Compound	Symmetry	System	Functional	Minimum optical phonon frequency ω<sub>min</sub> at the Γ point (imaginary modes negative) [cm^-1]
tetragonal Mg<sub>2</sub>CuAlSe<sub>4</sub>	I-42m, #121	under biaxial strain of -3% in the (100) plane	DFT-HSE06	62.69
hexagonal MgMoN<sub>2</sub>	P6<sub>3</sub>mc, #186	-	DFT-PBEsol	-81.27